Simulation summary

Crystal, Symmetry, System, Theory, Remark, Result, lab value
SrGa2S4, Cccm, "As substituting for S (site 1 of 2), 1 in 32", r²SCAN+D3(BJ)-ATM, -, cell spin magnetic moment 1 Bohr magnetons; largest local magnetic moment (spin contribution) 0.409 Bohr magnetons, -
Nb3S4, "P63/m, hexagonal", "substitutional C impurity at the S site (4-fold site), doped with 12.5% carbon", GFN1-xTB (tight binding), -, DOS within ~0.4 eV of EF 1.024 states/eV per atom, -
ZnCo5Al3Si6, "P31m, trigonal", dopants on mutually distant sites, r²SCAN-L, -, DOS within ~0.4 eV of EF 0.226 states/eV per atom, -
In2Al3P4Sb, Cm, "(010) surface, 4.1 Å film", HISS, -, calculated energy band gap 2.85 eV, -
Pd3Cu3Au2, "Cmmm, orthorhombic", -, HSE06, -, calculated energy band gap 0.00 eV, -
CdSe, "Fm-3m, cubic", "substitutional Au impurity at the Cd site, 1/16 substitution", PBEsol, -, DOS within ~0.4 eV of EF 0.140 states/eV per atom, -
KNa2P, "Pmmn, orthorhombic", "(010) slab, 12.8 Å thick layer", PBEsol+D3(BJ)-ATM, -, electron affinity χ 2.14 eV, -
Ta2MnSe4, P-1, "Fe substituting for Mn, 1 in 4", PBEsol+DMFT, -, maximum dynamically screened moment of a d shell in the paramagnetic state 4.052 Bohr magnetons; highest instantaneous on-site magnetic moment of the d electrons 4.133 Bohr magnetons, -
12H-CdI2, "P-3m1, trigonal", -, r²SCAN+D4, doubtful: it includes the strain energy of another functional's geometry, enthalpy of formation -0.94 eV atom⁻¹, CdI2 (hexagonal): formation enthalpy -203.3 kJ/mol (298 K)
Sr5Ta3SbO15, "P3m1, trigonal", -, r²SCAN0, -, calculated energy band gap 5.20 eV, -
Lu3TeSe2H3, "R32, rhombohedral", -, PET-OMAD-S (machine-learned potential), -, volume per atom 16.1 Å^3/atom, -
Y8Ge5S, "I-4, tetragonal", "substitutional Al impurity at the Ge site (site 2 of 2), 1/10 substitution", SevenNet-0 (machine-learned potential), -, ΔE_sub 1.45 eV, -
LaHf2Ir2, "I4/mmm, tetragonal", "(100) slab, 8.9 Å thick layer", r2SCAN, -, work function φ 3.64 eV, -
RbMo3Se3, P63/m, "(0001) surface, 8.9 Å film", HSE06, -, electron affinity χ 4.03 eV, -
TaPd6Cu5, "Cmmm, orthorhombic", -, r2SCAN, -, cell length a 3.977 Å; lattice constant b 11.86 Å; c-axis length 6.975 Å; crystal density 11.48 g cm⁻³; mean distance to the closest neighbouring atom 2.626 Å; minimum distance between any two atoms 2.618 Å, -
GeO, "Pmn21, orthorhombic", "two-dimensional crystal, number of layers: 1", r²SCAN+rVV10, -, electron affinity χ 2.92 eV, -
CaLaNiCu, "Amm2, orthorhombic", "(010) slab, 7.9 Å thick layer", HSE06, -, DOS within ~0.2 eV of EF 0.720 states/eV per atom, -
ScAs3S6, "P21/m, monoclinic", "substitutional P impurity at the S site (site 2 of 6), 1/24 substitution", BEEF-vdW, -, calculated highest occupied to lowest unoccupied eigenvalue gap 0.111 eV, -
beta-B2O3, -, "(010) slab, 4.6 Å thick layer", PET-OMAD-S (machine-learned potential), -, surface energy per unit area 0.65 J/m2, B2O3 (phase not stated): mean surface energy 0.096 J/m² (solid)
CoPtNi2, "I4/mmm, tetragonal", -, EAM (force field), -, lowest Γ-point phonon frequency excluding acoustic modes (imaginary reported as negative) 139.8 cm-1, -
CuTiGe, "P63mc, hexagonal", "(11-20) slab, 4.1 Å thick layer", HSE06, -, calculated energy band gap 0.00 eV, -
AuAlS2, P42/m, "(101) surface, 12.5 Å film", mTASK, -, electron affinity χ 2.71 eV, -
Sn3Sb2As, "I4/mmm, tetragonal", "neutral vacant Sb site, 30-atom simulation cell, with respect to the elemental phases", SevenNet-0 (machine-learned potential), -, defect formation energy 0.32 eV, -
RuPtO4, "P21/c, monoclinic", "neutral vacant O site (next to 2 Pt and 1 Ru), 24-atom simulation cell, with respect to the elemental phases", MACE-MPA-0 (machine-learned potential), -, defect formation energy 2.55 eV, -
Cs2InBr3Cl2, "Cm, monoclinic", -, r2SCAN, doubtful: two programs disagree under PBEsol, harmonic average of the effective mass of holes over crystal directions 1.650 m_e, -
6H-ZnS, -, "substitutional Zr impurity at the Zn site (site 3 of 3), 1/18 substitution", EV93, doubtful, cell spin magnetic moment 2.006 Bohr magnetons; largest local magnetic moment (spin contribution) 1.188 Bohr magnetons, -
V3Se2S2, Cm, -, PBEsol+SOC, -, calculated energy band gap 0.00 eV, -
YScIr, "P-62m, hexagonal", "(10-10) slab, 18.3 Å thick layer", r2SCAN, -, work function φ 2.92 eV, -
InSiTe3, "P-31m, trigonal", "substitutional Nb impurity at the In site, 1/6 substitution", r²SCAN+rVV10, -, calculated largest spacing between adjacent energy levels near the Fermi level 0.356 eV; calculated highest occupied to lowest unoccupied eigenvalue gap 0.000 eV, -
Fe2Ni3Al3, Amm2, -, PBEsol, -, mean separation ⟨d⟩ between nickel and its 8 closest neighbors 2.464 Å, -
Nb3W2Mo2, R-3m, "(10-11) surface, 11.5 Å film", r²SCAN+SOC, -, DOS within ~0.2 eV of EF 0.793 states/eV per atom, -
PdCu3, P63/mmc, "(10-10) surface, 9.0 Å film", r2SCAN, -, mean distance to the closest neighbouring atom 2.506 Å; z_max − z_min of the slab's atomic positions 7.322 Å; minimum distance between any two atoms 2.456 Å, -